Simulation summary

Crystal  Space group  System  Functional  Remark  Isotropic hyperfine coupling to arsenic-75 [MHz]  ⁷⁵As anisotropic hyperfine constant b (A∥ = a + 2b) [MHz]
zinc-blende GaAs  F-43m  interstitial W, charge +2, spin 1, about C3v symmetry, nucleus: As with 4 Ga at 2.38 to 2.47 Å, 5.07 Å from the atom with the most spin, mean of 3 alike  DD-PBE0 on HSE06 geometries  the isotropic part lacks core polarization  15.5  4.06